Computed values

With HSE06 ΔSCF on r²SCAN+rVV10 geometries, we obtain for a surface Cu atom (bonded to 2 O, and to Cl of the adsorbate; level with the adsorbate-free surface's top heavy atom) beside reacted Si2Cl6 (split into Cl4Si2 (on Cu and O) and 2 × Cl (on Cu)) on Cu2O(111) (clean surface) (coverage = 0.81/nm2) (remark: its lab check passed, but had no case like this; another termination may be more stable; the surface is metastable, as it has a lower form; other products may be lower; less sure, as electrons probably drifted into a level that the hole pulls down; less sure for a transition metal in a compound) a Cu 2p3/2 CLS relative to the substrate component of -0.15 eV.